Calculated properties

crystal & space group & method & shear elastic modulus [GPa] & Young modulus [GPa] \\
\hline
YCoB5O10 & P21/c & r²SCAN+U & 67 & 178 \\